DFT results

r2SCAN meta-GGA gives monoclinic CaPdGa2Si in C2 an average DOS within approximately ±0.4 eV of the Fermi level of 0.287 states/eV per atom, a G_H of 38.94 GPa, an aggregate Young's modulus Y (VRH) of 102.0 GPa, an isotropic Poisson ratio (VRH) of 0.309, an isotropic aggregate V_P of 4.959 km/s and a S-wave velocity of the polycrystalline material of 2.606 km/s.

AM05 predicts that the (010) surface of TiNbMoCo in Imm2 (8.5 Å film) has an average DOS within approximately ±0.2 eV of the Fermi level of 1.153 states/eV per atom.